Simulation summary

According to DFT (r2SCAN), Al₂AmCmO₆ in #44 has a ΔHf of -3.38 eV atom⁻¹.